Compound	Symmetry	Functional	Result
Ge2 Nb5 Ru1	P-4m2, No. 115	r²SCAN	DOS within ~0.2 eV of EF 0.437 states/eV per atom
TaS2	R-3m	r²SCAN	DOS within ~0.2 eV of EF 0.508 states/eV per atom; average vF 5.276 10⁵ m/s